GeS in P6_3mc, #186, temperature: 300 K | r2SCAN+rVV10 | median v_g (heat carriers, highest-κ direction): 2.0 km s⁻¹ | τ_median of heat carriers along the axis of largest κ: 4.8 ps
AgSbS in Pnma, #62 | r2SCAN+rVV10 | ΔE_f: -0.1 eV/atom